{"formula": "Ba₃(AsO₄)₂", "sg": "R-3m", "xc": "r²SCAN", "density [g cm⁻³]": 5.57, "energy relative to competing phases [meV atom⁻¹]": -171, "cohesive energy E_c [eV per atom]": 5.18, "expt.": "density = 5.6 g/cm³ (trigonal)"}
{"formula": "La₁₂Sn₄C₃", "sg": "Im-3m", "xc": "r²SCAN", "E_form [eV per atom]": -0.59}
{"formula": "RaHBr", "sg": "P4/nmm", "xc": "r²SCAN", "net magnetization [μB per atom]": 0.00}
{"formula": "Ba₅Sb₂O₂", "sg": "P4/mmm", "xc": "r²SCAN", "mean atomic volume [Å3/atom]": 33.7}
{"formula": "NaGa₅Ti₂O₁₂", "sg": "Pbam", "xc": "an independent-particle absorption spectrum (r²SCAN, shifted to HSE06's gap)", "birefringence at 589 nm": 0.091, "n at 589 nm": 2.00, "calculated offset of the absorption edge above E_g [eV]": 0.11}
{"formula": "La4O4TeS", "sg": "P4/mmm", "xc": "r²SCAN+rVV10", "mean atomic volume [Å3/atom]": 20.8}
{"formula": "ZrSiTe", "sg": "P4/nmm", "xc": "r²SCAN+rVV10", "density [g cm⁻³]": 6.12, "cohesive energy E_c [eV per atom]": 5.35, "electronic density of states at the Fermi level N(E_F) [per eV per atom]": 0.208, "expt.": "density = 6.309 g/cm³ (tetragonal, X-ray density from lattice parameters)"}
{"formula": "Bi2PoTe2", "sg": "P-3m1", "xc": "HSE", "calculated E_g^dir [eV]": 0.74}
{"formula": "InSn₂Cl₅", "sg": "I4/mcm", "xc": "HSE", "calculated energy gap [eV]": 3.49}
{"formula": "Re₂Co", "sg": "P6₃/mmc", "xc": "GGA-PBE", "mean atomic volume [Å3/atom]": 13.6}
{"formula": "NbSiO₃(PO₄)", "sg": "P2₁", "xc": "r²SCAN", "E_form [eV per atom]": -2.73}
{"formula": "CsScSn₂O₆", "sg": "P2/m", "xc": "r²SCAN+rVV10", "net magnetization [μB per atom]": 0.00}